DFT results

[HSE] OsSbTe (P21/c): theoretical least direct gap = 1.85 eV, theoretical band gap with spin-orbit coupling = 1.47 eV, density = 11.06 g/cm³, energy above competing phases = -20 meV/atom [measured: density = 10.96 g/cm³ (arsenopyrite type, 298 K, X-ray density)]
[RPBE] RuNbO₄ (#12), (201)-oriented surface, slab: large: adsorption energy of H by RPBE = -0.319 eV
[r2SCAN+rVV10] tetradymite-type Sb₂Te₂Se: density = 6.18 g/cm³, cohesive energy = 2.86 eV/atom
[r2SCAN+rVV10] Ti₃NbTl₂C₂ (#156): bulk modulus = 145 GPa
[G0W0 from r2SCAN] CdC₆H₉N₉·3H₂O (#9): theoretical excess of the least direct gap over the band gap by G0W0, before the exciton = 0.02 eV
[r²SCAN] Sc₂VAl₃ (#166): volume = 18 Å³/atom
[r²SCAN] LaNiAu₂ (#63): formation energy = -0.6 eV/atom
[HSE] SrZr(BO₃)₂ (#148): theoretical band gap = 6.5 eV
[r²SCAN] Mn3Al5 (P4/mmm), no spin: formation energy = 0.0 eV/atom
[r²SCAN] Pd₇₂AuSi₂₃ (#1): magnetic moment = 0.0 μB/atom
[HSE] CsGaO₂ (#122): theoretical least direct gap = 4.90 eV, theoretical band gap with spin-orbit coupling = 4.88 eV
[G0W0 from r2SCAN (with r2SCAN's spin-orbit coupling added)] La₂W₂O₉ (#2): theoretical least direct gap by G0W0 with spin-orbit coupling = 4.85 eV, theoretical excess of the least direct gap over the band gap by G0W0 with spin-orbit coupling = 0.00 eV
[r²SCAN] YAuAl (Pnma), neutral Al vacancy, Al-rich: formation energy = 1.9 eV
[r²SCAN] InNb₃O₉ (#4): theoretical band gap = 3.3 eV
[r²SCAN] monoclinic Ag₂CO₃: shear modulus = 17 GPa, Young's modulus = 46 GPa
[r²SCAN] NaAlP₂S₆ (#43): density-of-states mass of the electrons = 1.44 mₑ, density-of-states mass of the holes = 8.12 mₑ, electrons' least distance to the next band, among the states near their edge = 0.69 eV, electron mass in the lightest direction = 0.38 mₑ, electron mass in the heaviest direction = 3.17 mₑ, distance from the electrons' edge to the other spin's = 0.00 eV
[HSE] Ba(BF₄)F (#31): theoretical band gap = 10.0 eV
[r2SCAN+U] Li3Ni4SbO8 (P-1): density = 5.70 g/cm³, energy above competing phases = 36 meV/atom
[r²SCAN] TaMo₈ (#139): formation energy = -0.1 eV/atom
[r²SCAN] Am₂CoAl₄Ge₂ (#139): volume = 19 Å³/atom
[r²SCAN] OsSe₂ (#58), (110)-oriented surface: surface energy = 1.3 J/m2
[r2SCAN+U] LiVSiO₄ (#63), neutral oxygen vacancy: change of the net moment by a vacancy = 0.00 μB
[r2SCAN+DMFT at 600 K with a fixed double counting, paramagnetic] Co₃Rh (#187), double counting: fixed, kelvin: 600: paramagnet's gap by DMFT = 0.0 eV
[r2SCAN+rVV10] Cs2Te (Pnma): volume = 49 Å³/atom